DFT results

zinc-blende GaAs in F$\bar{4}$3m was studied in PBEsol+D3(BJ), where its ΔH$_f$ equals -0.27 eV atom⁻¹. In the lab, it shows a formation enthalpy of -17 kcal/mol (298 K).